Calculated properties

ZnAuNi₂ (space group P4/mmm, tetragonal), at a pressure of 2.5 GPa
functional: HSE06 hybrid DFT
remark: doubtful: the cell isn't fully relaxed
calculated band gap: 0.00 eV

WMoS₆ (space group P4mm, tetragonal)
functional: r2SCAN meta-GGA
calculated band gap: 0.00 eV

SnGe (space group Amm2), -1% uniaxial strain along [100]
functional: r2SCAN meta-GGA
calculated band gap: 0.00 eV

MoPO₅ (space group C2/c, monoclinic)
functional: PBEsol+SOC
calculated band gap: 0.00 eV

Co₂Mg (space group Fd3̄m, cubic), UUDD spin arrangement
functional: r2SCAN meta-GGA
calculated band gap: 0.00 eV

NiPt₂Fe (space group P4/mmm, tetragonal), +4.5% shear, axes [110] and [001]
functional: r2SCAN-L
calculated band gap: 0.00 eV

ScY₃O₆ (space group R3, rhombohedral), +0.8% [0001] uniaxial strain
functional: revM11
calculated band gap: 11.64 eV

SnTiSe4 (space group P-42c), at 1.5 GPa
functional: OFR2
calculated band gap: 0.00 eV

PdPt₂Ca₃Sr (space group R3̄m, rhombohedral), ordered R3̄m structure with 50% unlike-atom pairs
functional: HISS
calculated band gap: 0.00 eV

post-perovskite MgSiO₃
functional: HSE06 hybrid DFT
calculated band gap: 7.10 eV
experimental value: MgSiO3 (enstatite, Pbca): band gap 8.8 eV (300 K, normal-incidence specular reflectance)

Au₂TlCsI₄ (space group I222, orthorhombic), using the RbTlAu₂I₄ cell parameters
functional: HSE06 hybrid DFT
calculated band gap: 3.88 eV

HgPb₅S₄Se₂ (space group P6̄m2, hexagonal)
functional: M06-SX
calculated band gap: 0.79 eV